| Crystal | Method | Remark | Thermochemical threshold energy at 0 K [eV] |
|---|---|---|---|
| reaction RhClBr₂(g) + e⁻ → RhClBr⁺(g) + Br(g) + 2e⁻ | CCSD(T)//ωB97X-D3(BJ) | not checked against measurements; a ground state's spin is unsure | 11.55 |
| H⁻ formation from gaseous IrHF₂ by electron-induced ion-pair dissociation, leaving IrF₂⁺ | ωB97M-V//ωB97X-D3(BJ) | not checked against measurements | 12.56 |